First-principles data

formula; space group; system; method; remark; calculated bandgap energy [eV]
ordered Mo0.25W0.75O3; Pm; -; HSE06; doubtful: two programs disagree under PBEsol; 2.60
B3P2Sb; P3m1; (0001) biaxial strain, ε = +1%; TASK; -; 0.59
YSeI; Pmmn; -; sX-LDA; -; 2.65
Ga3PN2; Cmc21; -; LDA; -; 1.85
SrMg2P2; P-3m1; -; DSH; -; 2.40
La2ScAg3; P4/mmm; at the lattice parameters of Ca2ScAg3; HSEsol; -; 0.00
WAu5; P2/m; -; HISS; -; 0.00
ordered Sn0.5Ge1.5O3; R3; at 1.5 GPa; HSE06; -; 3.78
CaAuP; P63/mmc; -; rMS-RPBEl; -; 0.00
HfVF6; Fm-3m; -; HSE06; -; 3.80
GaAl2P2Sb; I-4m2; (001) biaxial strain, ε = +3%; HSE06; -; 1.62
Ge6SiC; R3m; -; HISS; -; 0.00